Calculated properties

Ta3PdAu2Zn6 (space group Cmmm) by PBEsol → bulk modulus 162 GPa
PbPtO4 (space group P2/m) by WC → bulk modulus 127 GPa
La3AsOS2 (space group C2/m, monoclinic) by MACE-MPA-0+D3(BJ) (machine-learned potential) → bulk modulus 67 GPa
ZrSi5N8 (space group F-43m, cubic) by SevenNet-0+D3(BJ) (machine-learned potential) → bulk modulus 308 GPa
NbVN (space group P4/nmm, tetragonal) by BEEF-vdW → bulk modulus 257 GPa
BiSO (space group I4/mmm, tetragonal) by PBEsol → bulk modulus 80 GPa
Ag4Al (space group R-3m, rhombohedral) by r2SCAN → bulk modulus 104 GPa
BaAuSn (space group Pmmm, orthorhombic) by PET-OMat-S (machine-learned potential) → bulk modulus 40 GPa
ZrIrZn5 (space group P4/mmm, tetragonal) by PET-OMat-S (machine-learned potential) → bulk modulus 103 GPa
Cd5Hg2Te7 (space group R3m, rhombohedral) by MACE-MPA-0 (machine-learned potential) → bulk modulus 34 GPa
ordered Mg0.4Hg0.4Zn0.2Se (space group I-4m2, tetragonal) by PET-MAD-S 1.6 (machine-learned potential) → bulk modulus 49 GPa
Cs2SrCdSb2 (space group P-4m2, tetragonal) by PET-OMAD-S (machine-learned potential) → bulk modulus 18 GPa
LiTaOsSn (space group F-43m, cubic) by PET-OMAD-S (machine-learned potential) → bulk modulus 179 GPa
HfFePtSi2 (space group I-4m2, tetragonal) by PBEsol → bulk modulus 209 GPa
V7Mo (space group P4/mmm, tetragonal) by PET-OMAD-S (machine-learned potential) → bulk modulus 173 GPa
CuTlTe2 (space group P-4m2, tetragonal) by BEEF-vdW → bulk modulus 33 GPa